DFT results

When a V_O–H pair near the orthorhombic HfO$_{2}$(100)/amorphous SiO$_{2}$ heterointerface (0.7 Å into the orthorhombic HfO2 from interface 1) is calculated with HSE06 (remark: one site in one model; a metastable level; the passivant doesn't stay bonded at the defect; the defect moves or rebonds away from this site; its depth differs with its charge; this method missed its lab check), the transition level above valence band of orthorhombic HfO2 (+3/+2) is 5.73 eV.